Calculated properties

LDA predicts that orthorhombic RuVO4 in Cmmm has a volume of 10 Å³ per atom. GGA-PBE gives LiInO2 in I41/amd (-1.2% biaxial strain in the (001) plane) a volume of 11 Å³ per atom.